Computed values

HfTiPdZn (P4mm, no. 99) (3 + 3 superlattice) was studied in DFT-PBEsol, where its density of states within about 0.4 eV of the Fermi energy equals 0.944 states/eV per atom.
AgCu2Sn (P3m1) was studied in DFT-PBEsol, where its density of states within about 0.4 eV of the Fermi energy equals 0.322 states/eV per atom.
Within DFT-r2SCAN, Hf$_{4}$CN$_{3}$ (C2/m, no. 12) is found to have a density of states within about 0.4 eV of the Fermi energy of 0.251 states/eV per atom.
Within WC, HfZrCN (P3m1) (1 + 1 superlattice) is found to have a density of states within about 0.4 eV of the Fermi energy of 0.324 states/eV per atom.
ThAg2 (P6/mmm) was studied in DFT-PBEsol, where its density of states within about 0.4 eV of the Fermi energy equals 0.684 states/eV per atom, its shear modulus (VRH average) equals 40.84 GPa, its polycrystalline Young's modulus (Hill) equals 107.6 GPa, its c$_{11}$ equals 178.2 GPa, its c$_{12}$ equals 83.80 GPa and its c$_{13}$ equals 63.86 GPa.
Within DFT-PBE, Ca$_{3}$La$_{3}$Pb$_{2}$ (R-3m, no. 166) (1 + 1 superlattice) is found to have a density of states within about 0.4 eV of the Fermi energy of 0.856 states/eV per atom.
NbC (P-6m2) was studied in DFT-PBEsol, where its density of states within about 0.4 eV of the Fermi energy equals 0.758 states/eV per atom.
TiNbCN (P3m1, no. 156) was studied in DFT-PBE, where its density of states within about 0.4 eV of the Fermi energy equals 0.303 states/eV per atom.